- CuBeSe2 [I-42d], +1% uniaxial strain along [110]: EV93 calculated band gap 0.00 eV
- cadmium telluride (CdTe) [R3m, no. 160]: DFT-HSE06 calculated band gap 1.53 eV [experimental value: CdTe (F-43m): band gap = 1.45 eV (bulk)]
- WAl12 [Im-3, no. 204]: HSE03 calculated band gap 0.00 eV
- Nb3Ag [P4/nmm, no. 129]: HSE12 calculated band gap 0.00 eV [experimental value: Nb3Ag (phase not stated): band gap = 0 eV (a metal, no gap)]
- CeIn2 [Cmmm, no. 65]: DFT-HSE06 calculated band gap 0.00 eV
- TiZnCd2 [P4/mmm, no. 123]: LDA (VWN) calculated band gap 0.00 eV
- Au2InSn [P4/mmm, no. 123], cell parameters taken from Au2AgSn: DFT-r2SCAN calculated band gap 0.00 eV
- LaNiRuSi2 [P4/nmm, no. 129]: DFT-r2SCAN calculated band gap 0.00 eV
- B5NPSb3 [Cm, no. 8]: DFT-PBEsol calculated band gap 0.00 eV
- C2As2F12N2Te4 [P21/c], at 2 GPa: HSE06+D3 calculated band gap 2.12 eV
- HfTaSnTe6 [P3m1, no. 156], +3% axial strain in the [11-20] direction: DFT (LDA) calculated band gap 0.00 eV
- IrCu11 [P-62m], -1.5% biaxial strain in the (11-20) plane: DFT (LDA) calculated band gap 0.00 eV
- CsRbAg6Te4 [C2/m, no. 12], -0.8% axial strain in the [001] direction: DFT-HSE06 calculated band gap 2.70 eV
- K2NiF4-type calcium orthogermanate [I4/mmm, no. 139], -0.75% equibiaxial strain in (001): DFT (LDA) calculated band gap 3.50 eV
- bismuth oxide fluoride (BiOF) [R-3m, no. 166], shear strain of +4.5% between the [1-100] and [0001] directions: HSE06+D3 calculated band gap 4.27 eV [experimental value: unstrained BiOF (P4/nmm): band gap = 3.4 eV]
- C16H12N8O2 [P-1]: PBE0+SOC calculated band gap 3.60 eV
- Pb3Zn2S2Te3 [Imm2, no. 44]: DFT-HSE06 calculated band gap 0.48 eV
- LaAgZn2 [Fm-3m, no. 225]: DFT-r2SCAN calculated band gap 0.00 eV
- Co3PdNi4 [Cm, no. 8]: HISS calculated band gap 0.00 eV
- CaSiSeO6 [P312, no. 149]: DD-PBE0 calculated band gap 6.15 eV
- ScSb3Se6 [R-3m, no. 166], +0.5% equibiaxial strain in (0001): r²SCAN+rVV10 calculated band gap 0.15 eV
- Ba2Y2Sn2O [I4/mmm, no. 139]: rMS-RPBEl calculated band gap 0.00 eV
- IrWO4 [I4_1md, no. 109]: DFT-r2SCAN calculated band gap 0.00 eV
- Ti2Cu3 [I4/mmm, no. 139], -1% equibiaxial strain in (001): DFT-HSE06 calculated band gap 0.00 eV
- Cs2SiH6 [Fm-3m, no. 225], -1% axial strain in the [001] direction: M08-SO calculated band gap 5.08 eV
- Mn2NiSn [P4/mmm, no. 123]: HISS (remark: doubtful: it relaxed to a cell whose proportions differ from the given one's by over 8%) calculated band gap 0.00 eV
- Rh2CoPtAl4 [R-3m, no. 166], -2% equibiaxial strain in (0001): DFT-HSE06 calculated band gap 0.00 eV
- TlMgSbBr6 [P312, no. 149]: SCAN+rVV10 calculated band gap 2.74 eV
- Cu2HgSnSSe3 [Amm2, no. 38]: DFT-r2SCAN calculated band gap 0.00 eV
- Ti2NbCo6Ni3 [R3m, no. 160], +0.5% equibiaxial strain in (11-20): DFT-PBEsol calculated band gap 0.00 eV
- rocksalt zirconium monosulfide [Fm-3m, no. 225]: DFT-r2SCAN calculated band gap 0.00 eV [experimental value: band gap = 0 eV (NaCl type, a metal, no gap)]
- Au2Bi3 [P6_3/mmc, no. 194]: DFT (LDA) calculated band gap 0.00 eV